Calculated properties

harmonic transition-state theory on optB88-vdW//rev-vdW-DF2 gives CHC(O)NC* dissociation into CNCO* and CH* on Ru(10-15) (remark: the same calculation in rev-vdW-DF2 missed its lab check on barriers) a decadic logarithm of the forward rate coefficient in s⁻¹ at 200 °C of 5.5, a decadic logarithm of the forward rate coefficient in s⁻¹ at 300 °C of 6.8, a decadic logarithm of the forward rate coefficient in s⁻¹ at 400 °C of 7.7 and a log₁₀(k_−1/s⁻¹), reverse step, per site with θ = 1 for each reacting adsorbate, T = 300 °C of 1.5. harmonic transition-state theory on rev-vdW-DF2 predicts that the surface reaction Mo(CH3)Br3(ads) + H(ads) → MoBr3(ads) + CH4(ads) on Mo(110) (remark: this method missed its lab check on barriers; the path may rise further; only an estimate, as no saddle converged; a reactant or product has no intact minimum) has a log10 k_fwd (s⁻¹ per site, unit coverages) at 200 °C of 2.4, a log10 k_fwd (s⁻¹ per site, unit coverages) at 300 °C of 4.4 and a log10 k_fwd (s⁻¹ per site, unit coverages) at 400 °C of 5.8.